Calculated properties

When TlCa₆Cl₁₃ [R3̄, no. 148] is calculated with DFT (r2SCAN), the cell volume per atom is 31.4 Å³/atom.
When Mo2TcC [R-3m] is calculated with DFT (r2SCAN), the cell volume per atom is 13.0 Å³/atom.
When In₂O₂(CO₃) [Cm, no. 8] is calculated with DFT (r2SCAN), the cell volume per atom is 12.4 Å³/atom.
We ran DFT (r2SCAN) on Ca₂C₃ [C2/m, no. 12] and found that its cell volume per atom is 14.6 Å³/atom.
When KI5O13 [C2] is calculated with r²SCAN+rVV10, the cell volume per atom is 15.6 Å³/atom.
When LuRh₃ [P6₃/mmc, no. 194] is calculated with DFT (r2SCAN), the cell volume per atom is 15.8 Å³/atom.
We ran DFT (r2SCAN) on Th₄Ge₃ [I4̄3d, no. 220] and found that its cell volume per atom is 27.0 Å³/atom.
We ran r²SCAN+rVV10 on TbOI [P4/nmm, no. 129] and found that its cell volume per atom is 23.6 Å³/atom.